When MgMo2O4 [No. 227] is calculated with r2SCAN+U with independent particles and r2SCAN+U's gap, the V-number is 21.8, the electronic contribution to the relative permittivity at the independent-particle level is 4.57, the α at λ = 589 nm is 0.00 per μm and the theoretical maximum solar cell efficiency for a film 50 nm thick is 0.2 %.

When Ba3W2O9 [R-3c] is calculated with r2SCAN with independent particles and HSE06's gap, the V-number is 35.8, the polarization-dependent absorption edge shift is 0.08 eV, the electronic contribution to the relative permittivity at the independent-particle level is 4.08, the theoretical maximum solar cell efficiency for a film 500 nm thick is 0.0 % and the α at λ = 589 nm is 0.00 per μm.

When S4SeZn5 [No. 82] is calculated with r2SCAN with independent particles and HSE06's gap, the V-number is 18.4, the polarization-dependent absorption edge shift is 0.01 eV, the electronic contribution to the relative permittivity at the independent-particle level is 5.39, the theoretical maximum solar cell efficiency for a film 500 nm thick is 2.3 % and the α at λ = 589 nm is 0.00 per μm.

We ran r2SCAN with independent particles and HSE06's gap on BiO19Ta7 [No. 188] and found that its V-number is 24.5, its polarization-dependent absorption edge shift is 0.02 eV, its electronic contribution to the relative permittivity at the independent-particle level is 4.99, its theoretical maximum solar cell efficiency for a film 500 nm thick is 0.0 % and its α at λ = 589 nm is 0.00 per μm.

We ran r2SCAN with independent particles and HSE06's gap on 6H-rubidium magnesium hydride and found that its V-number is 24.6, its polarization-dependent absorption edge shift is 0.61 eV, its electronic contribution to the relative permittivity at the independent-particle level is 3.19, its theoretical maximum solar cell efficiency for a film 500 nm thick is 0.0 % and its α at λ = 589 nm is 0.00 per μm.

When BeS4Zn3 [No. 160] is calculated with r2SCAN with independent particles and HSE06's gap, the V-number is 22.6, the polarization-dependent absorption edge shift is 0.20 eV and the electronic contribution to the relative permittivity at the independent-particle level is 5.13.

When Y2O2Se [P-3m1] is calculated with r2SCAN with independent particles and HSE06's gap, the V-number is 23.6, the polarization-dependent absorption edge shift is 0.29 eV, the electronic contribution to the relative permittivity at the independent-particle level is 5.00, the theoretical maximum solar cell efficiency for a film 500 nm thick is 0.2 % and the α at λ = 589 nm is 0.00 per μm.

When GeO5SnSr [No. 15] is calculated with r2SCAN with independent particles and HSE06's gap, the V-number is 44.6, the polarization-dependent absorption edge shift is 0.26 eV, the electronic contribution to the relative permittivity at the independent-particle level is 3.23, the theoretical maximum solar cell efficiency for a film 500 nm thick is 0.0 % and the α at λ = 589 nm is 0.00 per μm.

We ran r2SCAN with independent particles and HSE06's gap on cubic double perovskite strontium aluminum tantalate and found that its V-number is 40.2, its polarization-dependent absorption edge shift is 0.00 eV, its electronic contribution to the relative permittivity at the independent-particle level is 3.89, its theoretical maximum solar cell efficiency for a film 500 nm thick is 0.0 % and its α at λ = 589 nm is 0.00 per μm.

When Ga2S2Te [No. 109] is calculated with r2SCAN with independent particles and HSE06's gap, the V-number is 11.7, the polarization-dependent absorption edge shift is 0.05 eV, the electronic contribution to the relative permittivity at the independent-particle level is 6.02, the theoretical maximum solar cell efficiency for a film 500 nm thick is 2.7 % and the α at λ = 589 nm is 0.00 per μm.

When F2OPb2 [No. 137] is calculated with r2SCAN with independent particles and HSE06's gap, the V-number is 20.5, the polarization-dependent absorption edge shift is 0.20 eV, the electronic contribution to the relative permittivity at the independent-particle level is 4.00, the theoretical maximum solar cell efficiency for a film 500 nm thick is 0.0 % and the α at λ = 589 nm is 0.00 per μm.

We ran r2SCAN with independent particles and HSE06's gap on AlLiMgMo3O12 [No. 148] and found that its V-number is 31.5, its polarization-dependent absorption edge shift is 0.03 eV, its electronic contribution to the relative permittivity at the independent-particle level is 3.41, its theoretical maximum solar cell efficiency for a film 500 nm thick is 0.0 % and its α at λ = 589 nm is 0.00 per μm.

We ran r2SCAN with independent particles and HSE06's gap on O8SnTi3 [No. 3] and found that its V-number is 21.4, its polarization-dependent absorption edge shift is 0.12 eV, its electronic contribution to the relative permittivity at the independent-particle level is 5.20, its theoretical maximum solar cell efficiency for a film 500 nm thick is 0.0 % and its α at λ = 589 nm is 0.00 per μm.

We ran an independent-particle absorption spectrum (r2SCAN, shifted to HSE06's gap) on CuGaO5PrSr [No. 9] (remark: 4f levels left out) and found that its V-number is 17.8, its independent-particle birefringence Δn in the long-wavelength limit is 0.178, its polarization-dependent absorption edge shift is 0.00 eV, its static refractive index in the independent-particle approximation is 1.99, its electronic contribution to the relative permittivity at the independent-particle level is 3.96 and its theoretical absorption onset offset E_onset − Eg is 0.72 eV.

We ran r2SCAN with independent particles and HSE06's gap on Al8GeO14 [Pmc21] and found that its V-number is 61.4, its polarization-dependent absorption edge shift is 0.65 eV, its electronic contribution to the relative permittivity at the independent-particle level is 2.62, its theoretical maximum solar cell efficiency for a film 500 nm thick is 0.0 % and its α at λ = 589 nm is 0.00 per μm.

When MgSb2O6 [P42/mnm] is calculated with r2SCAN with independent particles and HSE06's gap, the V-number is 36.6, the polarization-dependent absorption edge shift is 0.86 eV, the electronic contribution to the relative permittivity at the independent-particle level is 3.58, the theoretical maximum solar cell efficiency for a film 500 nm thick is 0.1 % and the α at λ = 589 nm is 0.00 per μm.